Simulation summary

At the r²SCAN level, AlSiZr2 (space group Amm2) shows a mean surface energy of the equilibrium shape of 1.90 J/m², a share of the equilibrium shape on its main form of face of 53 %, a flatness of the equilibrium shape of 1.1, an elongation of the equilibrium shape of 1, a sphericity of the equilibrium shape of 0.93 and a formation energy of a 5 nm particle of -0.496 eV per atom.
According to r²SCAN, CdPd2Si (space group Cmcm) has a volume of 15.8 Å³ per atom.
According to RPA on RPBE's orbitals, for r2SCAN's lowest face, Cu4GaY (space group Cmmm) has a surface energy by the RPA of 1.56 J/m².
At the r²SCAN level, Ba15O48Ti12YZr4 (space group Cm) shows a volume of 13.4 Å³ per atom.
According to r²SCAN, BaIrO2 (space group Cmcm) has a volume of 17.3 Å³ per atom.
According to r²SCAN, Pt2Mo-type Ni2V has a formation energy of -0.23 eV per atom.
According to HSE06, Ga2Mg2N4Sr (space group Cm) has a complexity factor of the electrons in HSE06 of 1, an electron mass in HSE06, in the lightest direction of 0.23 mₑ, an electron mass in HSE06, in the heaviest direction of 0.25 mₑ, a least vertical distance from the electrons' band to the next, near its edge, in HSE06 of 1.93 eV, an assured complexity factor of the electrons in HSE06 of 1 and an assured density-of-states mass of the electrons in HSE06 of 0.23 mₑ.
According to r²SCAN, Ge2O6Zr (space group P-31m) has an electronic permittivity by r2SCAN of 4.28.
According to r²SCAN, Mg5Pd2 (11-20) (space group P63/mmc) has a surface energy of 1.00 J/m².
At the r²SCAN level, Hg2Mo2O7 (space group P2/c) shows a volume of 15.2 Å³ per atom.
According to r²SCAN, the (111) surface of La2IrGa (space group Amm2) has a surface energy of 0.88 J/m².
According to r2SCAN+rVV10, Gd2Ni3Si (space group P63/mmc) has a shear modulus of 63 GPa and a Young's modulus of 162 GPa.
According to the study of a defect (r2SCAN+rVV10, against HSE06's band edges), interstitial N in CuAu-ordered InGaSb2 (space group P-4m2) has a defect's formation energy in mid-gap, under the growth that favours it of 3.45 eV and an interstitial's formation energy in mid-gap, from its element of 2.42 eV.
According to RPA, on RPBE's structures, N6ScTi4 (0 0 1) (space group Cmcm) has an adsorption energy of CO in the RPA of -1.45 eV.
According to r2SCAN+rVV10, Ca2Hg (space group Pnma) has a bulk modulus of 32 GPa.
According to r²SCAN, strontium aluminate (space group C2) has an electronic permittivity of 2.75, a lowest optical vibration at Γ of 73 cm⁻¹ and a highest vibration at Γ, with the longitudinal shift of 946 cm⁻¹.
At the HSE06 level, CdInPS (space group I212121) shows a computed least direct gap of 1.43 eV and a computed band gap with spin-orbit coupling of 1.43 eV.
According to r²SCAN, Co5GaMn4 (space group R-3m) (remark: the magnetic order is undecided) has a largest atomic moment of 3.16 μB, a magnetisation of 0.00 T, a size of the spin polarisation at Fermi level of 0.00 % and a lead of parallel spins over the best other order of -2 meV per magnetic atom.
At the r²SCAN level, AgGa2AsSe2 (space group I-4m2) shows a density of 5.49 g/cm³, an energy above competing phases of 23 meV/atom and a cohesive energy of 3.23 eV/atom.
At the the study of a defect (r2SCAN, along one configuration coordinate) level, Ti on W's site in WO3 (space group Pbcm) shows a width of the defect's emission band at half its height, at 300 K of 0.71 eV and a defect's Huang-Rhys factor of 20.9.
At the TASK level, AlCOSc (space group P63mc) shows a computed excess of the least direct gap over the band gap in TASK of 1.26 eV.
At the the study of adsorption in HSE06+D4 (starting from r2SCAN's structures) level, Ga2SiTe (1 1 0) (space group I-42d) shows an adsorption energy of H by HSE06+D4 of -0.23 eV.
According to the study of doping limits (r2SCAN, against HSE06's band edges), Mg2O3Zn (space group Immm) has a p-type doping limit above the valence-band top of 0.29 eV and a n-type doping limit below the conduction-band bottom of 0.91 eV.
According to r²SCAN, eta-Hf3N2 has an elongation of the equilibrium shape of 1.11, a flatness of the equilibrium shape of 1, a share of the equilibrium shape on its main form of face of 91 %, a mean surface energy of the equilibrium shape of 1.889 J/m², a formation energy of a 5 nm particle of -1.402 eV per atom and a sphericity of the equilibrium shape of 0.83.